{"compound": "ZrRe2", "space_group": "#194", "method": "r2SCAN", "lattice constant a [Å]": 5.275, "lattice constant c [Å]": 8.649, "density [g/cm³]": 14.78, "mean distance to the nearest neighbour [Å]": 2.750, "mean distance from Zr to its 16 nearest neighbours [Å]": 3.127, "measured": "a = 5.26, c = 8.6 Å (C14)"}
{"compound": "WReO6", "space_group": "P4/mmm", "system": "V substituting for W, 1 in 4", "method": "PBEsol", "lattice constant a [Å]": 5.336, "lattice constant c [Å]": 3.764, "mean distance from the doped site to its 6 nearest neighbours [Å]": 1.881, "change in volume per atom [%]": -1.349}